Compound, Case, Functional, Remark, Result
gas-phase reaction SbMe2Ph → SbMe2 + Ph, -, CCSD(T)//PBE0-D3(BJ), not checked against measurements, BDE at 298 K 294.1 kJ mol⁻¹
reaction Al(C2H5)2* + RhCl(PF3)2* → Al(C2H5)2Cl* + Rh(PF3)2* on the Al/Rh-terminated RhAl(110) surface, -, harmonic transition-state theory on RPBE//rev-vdW-DF2, "only an estimate, as no saddle converged", "log10 of the site-normalized forward rate constant in s⁻¹ at unit coverages, 200 °C 9.3; log10 of the site-normalized forward rate constant in s⁻¹ at unit coverages, 300 °C 9.9; log10 of the site-normalized forward rate constant in s⁻¹ at unit coverages, 400 °C 10.3; 300 °C reverse rate constant per site at unit coverages, log10(k/s⁻¹) 2.4"
the reaction Al(CH3CH(CH2)CH3)3Cl* → Al(CH3CH(CH2)CH3)3* + Cl* on Al/Ir-terminated IrAl(110), -, harmonic transition-state theory on rev-vdW-DF2, "this method missed its lab check on barriers; a bond is so stretched that an adsorbate may be little more than its pieces; the barrier may be far too high, as the path may not begin at the reactant's lowest pose; only an estimate, as no saddle converged", log10 k_fwd (s⁻¹) at 200 °C 5.6; log10 k_fwd (s⁻¹) at 300 °C 6.7; log10 k_fwd (s⁻¹) at 400 °C 7.4
bare MgO(100), "one impact of a neutral 35 eV Ar atom, incident along the normal, on a line that passes 1.09 Å from O at the top and 1.11 Å from Mg at the top, slab at 0 K", r2SCAN molecular dynamics, "the total energy wasn't well conserved; one trajectory, not a mean", energy of the most energetic Mg recoil in the target 9.16 eV; energy of the most energetic O recoil in the target 6.39 eV
ion-pair production in the gas phase (e + LuBr2 → LuBr⁺ + Br⁻ + e), -, r2SCAN-D4//ωB97X-D3(BJ), not checked against measurements, thermochemical threshold E_th(0 K) 7.69 eV
Ti-doped antipolar orthorhombic Pbca Hf0.5Zr0.5O2 with 6.25% of the cation sites occupied by Ti, "in-plane cell vectors of the polar phase's (001) plane scaled by -2% biaxial strain, own orientation of lowest energy, one special quasi-random Hf15Zr15Ti2O64 cell", r2SCAN+rVV10, not checked against measurements, smallest of the three pseudocubic lattice parameters 4.918 Å; intermediate pseudocubic lattice constant 5.138 Å; long-axis lattice parameter of the pseudocubic cell 5.225 Å
Cr-substituted m-phase ZrO2 (P21/c) with a Cr cation fraction of 12.5% and a compensating O-vacancy fraction of 3.12%, "zero pressure, one Zr28Cr4O62 SQS", PBEsol, not checked against measurements, smallest of the three pseudocubic lattice parameters 5.075 Å; intermediate pseudocubic lattice constant 5.190 Å; long-axis lattice parameter of the pseudocubic cell 5.230 Å
"hydroxylated α-Al2O3(0001), with 5.1 terminal OH and 5.1 bridging OH per nm²", -, r2SCAN+rVV10, "a thin slab's edges, which may be those of its other face", valence band maximum relative to vacuum -7.48 eV; vacuum-aligned conduction band minimum -1.74 eV
non-crystalline InGaZnO4 with 6.9 surface OH per nm², "reaction O-H* + O-Mg(C5H5)* → (O)2Mg* + CpH (later ligand exchange; following O-H* + MgCp2 → O-Mg(C5H5)* + CpH; the grafted Mg is bonded to one O and one OH of the surface), lateral cell area of 1.16 nm²", transition-state theory on RPBE//r2SCAN+rVV10, r2SCAN+rVV10 missed its lab check on barriers; may be largely strain; one patch of a glass that a learned potential made; the products lie above the transition state, "decadic logarithm of the kinetic constant for passing over the barrier, k in s⁻¹, at 100 °C 5.8; decadic logarithm of the kinetic constant for passing over the barrier, k in s⁻¹, at 200 °C 7.2; decadic logarithm of the kinetic constant for passing over the barrier, k in s⁻¹, at 300 °C 8.1; decadic logarithm of the kinetic constant for passing over the barrier, k in s⁻¹, at 400 °C 8.8"
Mo, "interstitial He diffusion, path: the lowest for long-range travel", r2SCAN, the same calculation in PBEsol missed its lab check, "lowest principal value of the elastic dipole difference, saddle point minus orientation-averaged ground state (positive = expansive) -1.3 eV; intermediate principal value of the saddle-point elastic dipole tensor relative to the orientation-averaged ground state (positive = expansive) 1.3 eV; largest principal value of the saddle-point elastic dipole tensor relative to the orientationally averaged ground-state dipole tensor (positive for lattice expansion) 1.3 eV"
a free-standing (100) film of 6 cation layers cut from polar orthorhombic (Pca21) ZrO2, "polar axis c, with 2 × (O added as a peroxide) on each face per 26 Å² cell", one-shot HSE06 on r2SCAN+rVV10 orbitals and geometries, not checked against measurements; the k-mesh can miss a band edge, "EA (bulk band edge, mean of both faces) 4.14 eV"
a-Ga2O3, "O atom (neighbours Ga at 1.82 Å (which has 4 O), Ga at 1.85 Å (3 O), Ga at 2.18 Å (5 O); 2.17 Å from the defect) at an O vacancy holding one H (charge 0; as H on metal; the missing O was bonded to 3 Ga; nearest metals Ga at 2.2 Å, Ga at 2.4 Å, Ga at 2.6 Å, Ga at 3.1 Å and Ga at 3.3 Å)", LAK on r2SCAN geometries, a learned potential made the glass; this form is never the stable one in HSE06, site-projected s spin magnetisation (PAW sphere) 0.005 electrons; spin-up minus spin-down p occupancy of the atom's PAW sphere 0.055 electrons
polar orthorhombic (Pca21) Hf0.5Zr0.5O2 with Al on 12.5% of the cation sites and Ta on 12.5% of the cation sites, "stress-free, one quasi-random Hf12Zr12Al4Ta4O64 cell, single domain, axis 1 the long one and 3 along the polarization as counted from fluorite", r2SCAN, "not checked against measurements; the polar phase is strongly distorted; uncertain, as one strain is very soft", piezoelectric strain constant d31 -270.0 pm/V; piezoelectric strain constant d32 32.7 pm/V; piezoelectric strain constant d15 -230.6 pm/V; piezoelectric strain constant d24 -102.2 pm/V
gas-phase oxidative addition of H2 to RhH(CO)3 to form RhH3(CO)3, -, transition-state theory with Eckart tunneling on r2SCAN-D4//ωB97X-D3(BJ), "the same calculation in ωB97M-V missed its lab check on rates; a lower saddle may exist; overstated, as the saddle lies below the reactants; may be far slower at low pressure", log10 of the high-pressure-limit rate constant (cm³ molecule⁻¹ s⁻¹) at 100 °C -11.8; log10 of the high-pressure-limit rate constant (cm³ molecule⁻¹ s⁻¹) at 200 °C -11.9; log10 of the high-pressure-limit rate constant (cm³ molecule⁻¹ s⁻¹) at 300 °C -11.9; log10 of the high-pressure-limit rate constant (cm³ molecule⁻¹ s⁻¹) at 400 °C -11.9
SiH2N(C(CH3)(NCH3))(CH3) adsorbed on Ni/Si-terminated NiSi(111), -, r2SCAN+rVV10//rev-vdW-DF2, the same calculation in rev-vdW-DF2 missed its lab check, "formation energy relative to CH4(g), NH3(g), SiH4(g) and H2(g) 2.03 eV"
"W (110), bare", "Hf(NO3)4 adsorbed on a full inhibitor layer of bis(dimethylamino)dimethylsilane (bound by SiMe2(NMe2)2 → SiC4H12N* + C2H6N*; 1.3 per nm²), slab cell with a surface area of 1.48 nm²", optB88-vdW//r2SCAN+rVV10, "not checked against measurements; the adsorbed precursor is ionized, so this holds only at about one per cell", "adsorption energy of the intact molecule, negative when bound -1.14 eV"